Compound & Symmetry & System & Functional & Remark & Magnetization M [μ_B/atom] & observed \\
\hline
Ni7Mn2Fe3 & Pmmm & - & DFT (PBE) & - & 1.58 & - \\
Ca2CdNiO6 & P4/mmm & - & BLYP & - & 0.17 & - \\
CrMoSe6 & Fm-3m & lattice fixed to that of MoCrS6 & DFT (PBE) & - & 0.15 & - \\
AlCo2Ti & P4/mmm & -4.5% [001] uniaxial strain, lateral dimensions fixed & RPBE & - & 0.23 & unstrained AlCo2Ti (L2_1, Fm-3m): saturation moment per atom = 0.175 μB \\
Fe2BiScO6 & R3 & moments aligned ferromagnetically & AM05 & - & 0.60 & - \\
Mn2Zn2Ta2O9 & P-3c1 & - & r2SCAN meta-GGA & - & 0.00 & - \\
MnTi2ZrO6 & R3 & - & DFT-LDA & doubtful & 0.30 & - \\
α-iron & - & (001) in-plane biaxial strain of +3% & revTPSS & - & 2.24 & unstrained Fe (bcc, Im-3m): saturation moment per atom = 2.2 μB (0 K) \\
Tl2MoKF6 & Fm-3m & - & LAK & - & 0.30 & - \\
Co6BaAs4 & P-6m2 & - & DFT (PBE) & - & 0.01 & - \\
Zn3CoRbF9 & P1 & - & PBE+U & - & 0.21 & - \\
ZnFe3Na4As4 & Pmm2 & [100] axis strained uniaxially by +1% & TPSS & - & 0.69 & - \\
TiTaCr2N4 & P2/m & at 2.5 GPa & DFT (PBEsol) & - & 0.46 & - \\
FeLaSe3 & Pm-3m & - & HSE03 & - & 0.93 & - \\
TiFeBiPbO6 & Imm2 & (100) in-plane biaxial strain of -0.5% & DFT (PBEsol) & - & 0.50 & - \\
L10 FeNi & - & - & r2SCAN meta-GGA & - & 1.76 & Fe0.5Ni0.5 (alloy, Fm-3m): saturation moment per atom = 1.56 μB (single crystal, 300 K, disordered, volume magnetization) \\
Cr2Cu2C & P4/mmm & - & WC & not the ground state; doubtful & 0.39 & - \\
Ta2CrC3 & Immm & - & DFT (PBEsol) & - & 0.34 & - \\
FeMo2V6O18 & C2 & - & r2SCAN meta-GGA & - & 0.44 & - \\
V2WNbO8 & P2/m & [100] axis strained uniaxially by +0.75% & DFT (PBE) & - & 0.34 & - \\
AuPdNi2 & I-4m2 & - & DFT-LDA & - & 0.34 & - \\
VMnAs2Br2 & Pm & +3% shear deformation between [010] and [001] & DFT (PBEsol) & - & 0.66 & - \\
ordered MnSe0.5Te0.5 & P-6m2 & (0001) in-plane biaxial strain of -0.8% & r2SCAN meta-GGA & - & 0.00 & - \\
lacunar spinel GaMo4S8 & F-43m & - & rev-vdW-DF2 & - & 0.07 & - \\